the aqueous cleavage of the Zr-N bond of ZrF3-NHZr(OH)3 (a cluster model of the oxidised surface of a nitride of Zr) by OH⁻, 3 further explicit waters, etchant at 1 mol/L, hydrolysis
functional: PBE0-D3(BJ)/SMD//B3LYP-D4
remark: this method missed its lab check; the metal has fewer neighbors than in many solids, so may react far more easily than its film; the metal may hold too few waters; ωB97M-V's barriers on metals are below measured ones; forms with a further bridge, which can be much lower, were left out
Gibbs energy barrier at 25 °C (largest rise from the reactants or any minimum reached first): 39.1 kJ/mol
log10 of the Eyring rate per bond in s⁻¹ (25 °C, 1 mol/L of etchant): 5.9

aqueous reaction SiF3-NHSi(OH)3 + HF + H3O⁺ (Si–N cleavage, silicon nitride cluster model), associative reaction path, 1 M etchant as a preformed complex, 3 added explicit waters
functional: ωB97M-V/SMD//B3LYP-D4
remark: this method missed its lab check; ωB97M-V's Si-N barriers are far below those from measured etch rates
Gibbs energy barrier at 25 °C (largest rise from the reactants or any minimum reached first): 38.6 kJ/mol
log10 of the Eyring rate per bond in s⁻¹ (25 °C, 1 mol/L of preassociated etchant): 6.0

aqueous cleavage of the Si-N bond of SiF-NH at a corner of the cage Si4(NH)6, whose other corners bear H (a cluster model of silicon nitride) by water, 3 additional explicit water molecules, pure water, associative mechanism
functional: r2SCAN-D4/SMD//B3LYP-D4
remark: this method missed its lab check; ωB97M-V's Si-N barriers are far below those from measured etch rates
Gibbs energy barrier at 25 °C (largest rise from the reactants or any minimum reached first): 61.5 kJ/mol
log10 of the Eyring rate per bond in s⁻¹ (25 °C, in pure water): 2.0

the aqueous cleavage of the Si-N bond of SiF3-N(SiH3)2 (a cluster model of silicon nitride) by water (helped by H2PO4⁻), 3 further explicit waters, etchant at 1 mol/L, associative path
functional: ωB97M-V/SMD//B3LYP-D4
remark: this method missed its lab check; another path, with a much lower barrier, may be taken instead; ωB97M-V's Si-N barriers are far below those from measured etch rates
Gibbs energy barrier at 25 °C (largest rise from the reactants or any minimum reached first, even off the path): 44.6 kJ/mol
log10 of the Eyring rate per bond in s⁻¹ (25 °C, 1 mol/L of etchant): 5.0

water attack on Ge(SiH3)2F–H (molecular model of SiGe) with Ge–H bond scission in the aqueous phase, 3 additional explicit water molecules, pure water, associative mechanism
functional: PBE0-D3(BJ)/SMD//B3LYP-D4
remark: this method missed its lab check; ωB97M-V's barriers for Ge and SiGe are far above those from measured etch rates
Gibbs energy barrier at 25 °C (largest rise from the reactants or any minimum reached first): 121.9 kJ/mol
log10 of the Eyring rate per bond in s⁻¹ (25 °C, in pure water): -8.6

Si(OH)3-Cl + H3O⁺(aq) (acid hydrolysis, Si–Cl cleavage), microsolvated by 3 extra waters, 1 mol/L etchant, associative route
functional: ωB97M-V/C-PCM//B3LYP-D4
remark: this method missed its lab check; probably too high, as the hydronium must stay beside the bond
Gibbs energy barrier at 25 °C (largest rise from the reactants or any minimum reached first): 70.5 kJ/mol
log10 of the Eyring rate per bond in s⁻¹ (25 °C, 1 mol/L of etchant): 0.4

the aqueous cleavage of the Ge-H bond of Ge(GeH3)3-H (a cluster model of germanium) by OH⁻, 3 further explicit waters, etchant at 1 mol/L, direct path with no adduct
functional: LC-ωPBE-D3(BJ)/SMD//B3LYP-D4
remark: this method missed its lab check; rough, as its top isn't a saddle; ωB97M-V's barriers for Ge and SiGe are far above those from measured etch rates
Gibbs energy barrier at 25 °C (largest rise from the reactants or any minimum reached first): 136.2 kJ/mol
log10 of the Eyring rate per bond in s⁻¹ (25 °C, 1 mol/L of etchant): -11.1

Si(SiH3)(OH)2-H + H2O2 reaction (aqueous Si-H oxidation, cluster model of Si), explicit solvation by 3 extra H2O, etchant conc. 1 M, nonconcerted oxidation, alternate mechanism to the lowest found
functional: PBE0-D3(BJ)/SMD//B3LYP-D4
remark: this method missed its lab check
Gibbs energy barrier at 25 °C (largest rise from the reactants or any minimum reached first): 99.3 kJ/mol

aqueous cleavage of the Zr-O bond of Zr(OH)3-OSi(OH)3 (a cluster model of a silicate of Zr) by water, extra explicit H2O: 3, medium: pure water, reaction: hydrolysis
functional: PBE0-D3(BJ)/SMD//B3LYP-D4
remark: this method missed its lab check; the metal has fewer neighbors than in many solids, so may react far more easily than its film; the metal may hold too few waters; ωB97M-V's barriers on metals are below measured ones; forms with a further bridge, which can be much lower, were left out
Gibbs energy barrier at 25 °C (largest rise from the reactants or any minimum reached first): 43.7 kJ/mol
log10 of the Eyring rate per bond in s⁻¹ (25 °C, in pure water): 5.1

aqueous cleavage of the Si-F bond of Si(OSiH3)3-F (a cluster model of fluorinated SiO2) by OH⁻, microsolvated by 3 extra waters, 1 mol/L etchant, associative route
functional: r2SCAN-D4/SMD//B3LYP-D4
remark: this method missed its lab check; rough, as its top isn't a saddle
Gibbs energy barrier at 25 °C (largest rise from the reactants or any minimum reached first): 40.4 kJ/mol
log10 of the Eyring rate per bond in s⁻¹ (25 °C, 1 mol/L of etchant): 5.7

H3O⁺-assisted hydrolysis of Si(OH)3–N(CH3)2 (a cluster mimicking SiCN) at the Si–N bond in water, plus 3 explicit H2O, etchant conc. 1 M, proceeding associatively on a path other than the lowest found
functional: LC-ωPBE-D3(BJ)/SMD//B3LYP-D4
remark: this method missed its lab check; ωB97M-V's Si-N barriers are far below those from measured etch rates
Gibbs energy barrier at 25 °C (largest rise from the reactants or any minimum reached first): 37.9 kJ/mol

H2SO4-assisted hydrolysis of the Si–O bond in the SiO2 cluster model Si(OH)2F-OSiH3 in aqueous solution, associative route in 1 M pre-associated etchant with 3 extra explicit solvent waters, an alternative to the lowest-lying route located
functional: LC-ωPBE-D3(BJ)/SMD//B3LYP-D4
remark: this method missed its lab check
Gibbs energy barrier at 25 °C (largest rise from the reactants or any minimum reached first): 68.7 kJ/mol

aqueous cleavage of the Si-Si bond of SiH2-SiH2 in the ring SiH2(SiH2)3 (a cluster model of amorphous silicon) by HF, microsolvated by 3 extra waters, 1 mol/L etchant, associative route
functional: LC-ωPBE-D3(BJ)/SMD//B3LYP-D4
remark: this method missed its lab check
Gibbs energy barrier at 25 °C (largest rise from the reactants or any minimum reached first): 81.6 kJ/mol
log10 of the Eyring rate per bond in s⁻¹ (25 °C, 1 mol/L of etchant): -1.5

the aqueous cleavage of the Si-O bond of Si(OSiH3)(OH)2-OSiH3 (a cluster model of SiO2) by HF with acetic acid, 3 further explicit waters, etchant at 1 mol/L, its parts already together, associative path
functional: ωB97M-V/SMD//B3LYP-D4
remark: this method missed its lab check
Gibbs energy barrier at 25 °C (largest rise from the reactants or any minimum reached first): 54.3 kJ/mol
log10 of the Eyring rate per bond in s⁻¹ (25 °C, 1 mol/L of preassociated etchant): 3.3

aqueous reaction Si(NH2)3-N(SiH3)2 + H3PO4 + H3O⁺ (Si–N cleavage, silicon nitride cluster model), associative reaction path, 1 M etchant as a preformed complex, 3 added explicit waters
functional: ωB97M-V/SMD//B3LYP-D4
remark: this method missed its lab check; probably overstates the barrier, as another protonated group would leave first; ωB97M-V's Si-N barriers are far below those from measured etch rates
Gibbs energy barrier at 25 °C (largest rise from the reactants or any minimum reached first): 58.3 kJ/mol
log10 of the Eyring rate per bond in s⁻¹ (25 °C, 1 mol/L of preassociated etchant): 2.6

water attack on Ge(GeH3)2(SiH3)–H (molecular model of SiGe) with Ge–H bond scission in the aqueous phase, direct mechanism in pure water, no adduct, 3 extra explicit H2O
functional: LC-ωPBE-D3(BJ)/SMD//B3LYP-D4
remark: this method missed its lab check; ωB97M-V's barriers for Ge and SiGe are far above those from measured etch rates
Gibbs energy barrier at 25 °C (largest rise from the reactants or any minimum reached first): 197.8 kJ/mol
log10 of the Eyring rate per bond in s⁻¹ (25 °C, in pure water): -21.9